GGA-PBEsol predicts that LaNiSi<sub>2</sub> (R3m) (on the lattice of SrNiSi2) has a ρ<sub>0λ</sub> within the basal plane of 15.73 10⁻¹⁶ Ω m² and a ρλ along the c-axis of 23.83 10⁻¹⁶ Ω m².
r²SCAN predicts that LaPtNiSn (R3m) has a ρ<sub>0λ</sub> within the basal plane of 11.03 10⁻¹⁶ Ω m² and a ρλ along the c-axis of 29.12 10⁻¹⁶ Ω m².
r²SCAN predicts that HfRhPdZn (I-4m2) (on the lattice of HfRhNiZn) has a ρ<sub>0λ</sub> within the basal plane of 44.46 10⁻¹⁶ Ω m² and a ρλ along the c-axis of 5.771 10⁻¹⁶ Ω m².
GGA-PBEsol predicts that fluorite-type PtGa<sub>2</sub> (Fm-3m) (-1% uniaxial strain along [001]) has a ρ<sub>0λ</sub> within the basal plane of 7.932 10⁻¹⁶ Ω m², a ρλ along the c-axis of 8.376 10⁻¹⁶ Ω m², an E<sub>strain</sub> of 0.250 meV per atom and a uniaxial stress (+ tensile, − compressive) of -0.475 GPa.
GGA-PBEsol gives MoPtNi<sub>2</sub> (I4/mmm) a ρ<sub>0λ</sub> within the basal plane of 6.435 10⁻¹⁶ Ω m², a ρλ along the c-axis of 23.85 10⁻¹⁶ Ω m², a VRH Poisson's ratio of 0.327, a longitudinal sound speed in the polycrystalline material of 5.551 km/s, a speed of sound (shear waves, polycrystal) of 2.812 km/s and a Θ<sub>D</sub> (elastic) of 402.3 K.
r²SCAN predicts that TiGa2Al (I-4m2) has a ρ<sub>0λ</sub> within the basal plane of 13.74 10⁻¹⁶ Ω m² and a ρλ along the c-axis of 15.57 10⁻¹⁶ Ω m².
GGA-PBEsol gives Hf<sub>2</sub>Ta<sub>3</sub>Rh (R-3m) a ρ<sub>0λ</sub> within the basal plane of 24.12 10⁻¹⁶ Ω m², a ρλ along the c-axis of 14.86 10⁻¹⁶ Ω m², a VRH Poisson's ratio of 0.318, a longitudinal sound speed in the polycrystalline material of 4.411 km/s, a speed of sound (shear waves, polycrystal) of 2.279 km/s and a Θ<sub>D</sub> (elastic) of 286.9 K.
r²SCAN predicts that CdVPd<sub>2</sub> (P4/mmm) has a ρ<sub>0λ</sub> within the basal plane of 9.586 10⁻¹⁶ Ω m² and a ρλ along the c-axis of 10.38 10⁻¹⁶ Ω m².
GGA-PBEsol predicts that AuGa (P63/mmc) has a ρ<sub>0λ</sub> within the basal plane of 9.175 10⁻¹⁶ Ω m² and a ρλ along the c-axis of 10.21 10⁻¹⁶ Ω m².
r²SCAN predicts that osbornite (TiN) (+0.5% biaxial strain in the (001) plane) has a ρ<sub>0λ</sub> within the basal plane of 6.098 10⁻¹⁶ Ω m², a ρλ along the c-axis of 6.022 10⁻¹⁶ Ω m², an E<sub>strain</sub> of 1.059 meV per atom and an average in-plane stress (tensile positive) of 3.451 GPa.
GGA-PBEsol predicts that Ti<sub>3</sub>RuAl<sub>2</sub> (P4/mmm) has a ρ<sub>0λ</sub> within the basal plane of 8.874 10⁻¹⁶ Ω m², a ρλ along the c-axis of 15.67 10⁻¹⁶ Ω m², a VRH Poisson's ratio of 0.338, a longitudinal sound speed in the polycrystalline material of 6.056 km/s, a speed of sound (shear waves, polycrystal) of 2.994 km/s and a Θ<sub>D</sub> (elastic) of 402.1 K.
GGA-PBEsol predicts that BaZn2AlSn (I4mm) has a ρ<sub>0λ</sub> within the basal plane of 17.31 10⁻¹⁶ Ω m², a ρλ along the c-axis of 18.47 10⁻¹⁶ Ω m², a VRH Poisson's ratio of 0.294, a longitudinal sound speed in the polycrystalline material of 3.839 km/s, a speed of sound (shear waves, polycrystal) of 2.074 km/s and a Θ<sub>D</sub> (elastic) of 241.3 K.
GGA-PBEsol gives trigonal BaSi<sub>2</sub> (P-3m1) a ρ<sub>0λ</sub> within the basal plane of 19.14 10⁻¹⁶ Ω m² and a ρλ along the c-axis of 25.99 10⁻¹⁶ Ω m².
GGA-PBEsol gives Cu<sub>2</sub>Si (R-3m) a ρ<sub>0λ</sub> within the basal plane of 8.777 10⁻¹⁶ Ω m², a ρλ along the c-axis of 10.83 10⁻¹⁶ Ω m², a VRH Poisson's ratio of 0.404, a longitudinal sound speed in the polycrystalline material of 5.190 km/s, a speed of sound (shear waves, polycrystal) of 2.086 km/s and a Θ<sub>D</sub> (elastic) of 301.1 K.
r²SCAN predicts that Sc<sub>2</sub>TeSe (R-3m) has a ρ<sub>0λ</sub> within the basal plane of 17.11 10⁻¹⁶ Ω m², a ρλ along the c-axis of 56.32 10⁻¹⁶ Ω m² and a ΔE relative to P63/mmc of 58.09 meV per atom.
GGA-PBEsol predicts that RuCuAl<sub>4</sub> (R-3m) has a ρ<sub>0λ</sub> within the basal plane of 9.672 10⁻¹⁶ Ω m², a ρλ along the c-axis of 21.79 10⁻¹⁶ Ω m², a VRH Poisson's ratio of 0.314, a longitudinal sound speed in the polycrystalline material of 6.116 km/s, a speed of sound (shear waves, polycrystal) of 3.185 km/s and a Θ<sub>D</sub> (elastic) of 419.4 K.